Calculated properties

| formula | symmetry | theory | electrical resistivity of a square nanowire 8 nm wide at 300 K [μΩ-cm] |
|---|---|---|---|
| hexagonal Ti2CS | P6_3/mmc | DFT (PBEsol) | 42.0 |
| hexagonal Li2Rh2PdZn | P-6m2 | DFT (PBEsol) | 12.6 |
| hexagonal Hf2ZrN | P6_3/mmc | DFT (PBEsol) | 115.8 |
| hexagonal LiOsPt2 | P-6m2 | DFT (PBEsol) | 11.5 |
| hexagonal LiAuSn | P6_3/mmc | DFT (PBEsol) | 19.5 |
| L12 NbIr3 | - | DFT (PBEsol) | 22.3 |
| trigonal SrAlSi2 | P-3m1 | DFT (PBEsol) | 61.4 |
| hexagonal BaCu | P6_3/mmc | DFT (PBEsol) | 47.4 |
| tetragonal Li5MgSi2 | P-4m2 | DFT (PBEsol) | 33.5 |
| tetragonal BaCaAs | I4/mmm | DFT (PBEsol) | 80.0 |
| hexagonal CuIn | P6/mmm | DFT (PBEsol) | 17.1 |
| cubic LiRh2Sn | Fm-3m | DFT (PBEsol) | 19.3 |